Computed values

[HISS] TlPS₃ (110) surface (Immm), 10.2 Å thick layer: calculated band gap = 3.4 eV
[DFT-HSE06] Na₃Sr₃Sb₂Bi, (10-10) surface slab, around 14 Å in thickness, indices relative to the ordered structure's axes, outermost Sr exchanged for Ca: calculated band gap = 1.0 eV